Computed values

## Zn2HfSnO6 (space group R3, #146)
SevenNet-0+D3(BJ) (machine-learned potential) results
average volume per atom: 11.7 A^3/atom

## SnReS4 (space group Cm, #8)
r2SCAN+rVV10 results
average volume per atom: 20.4 A^3/atom

## cubic MgTi2O4, ε_biax = +3% in the (110) plane
PET-OMat-S (machine-learned potential) results
average volume per atom: 11.5 A^3/atom

## Cd3HgZn2Te6 (space group P3m1, #156), under 1 GPa pressure
Stillinger-Weber (force field) results
average volume per atom: 31.3 A^3/atom